Crystal, Space group, Theory, Shear modulus of elasticity [GPa], Young modulus [GPa]
In2Te5 (diindium pentatelluride), "C2/m, no. 12", r2SCAN+rVV10, 13, 31
GaGd2SbO7, "Imma, no. 74", DFT-r2SCAN, 99, 252
Mn8Ba8O21, "Pm, no. 6", r2SCAN+U, 63, 158
Ca5Ga2As6, Pbam, DFT-r2SCAN, 37, 91
CrSrF4, "I4/mcm, no. 140", r2SCAN+U, 30, 79
NbYSi, "P4/nmm, no. 129", DFT-PBEsol, 34, 94
CaBr4, C2/m, DFT-r2SCAN, 4, 12
Pt2Y7Se2, "Imm2, no. 44", r2SCAN+rVV10, 35, 91
Ga5Ni, "I4/mcm, no. 140", DFT-PBEsol, 48, 123
SrMg5Sn2, Immm, DFT-r2SCAN, 29, 71
CdGe2I6, "P-31m, no. 162", r2SCAN+rVV10, 10, 24
double perovskite ReMnCa2O6, -, DFT-r2SCAN, 64, 164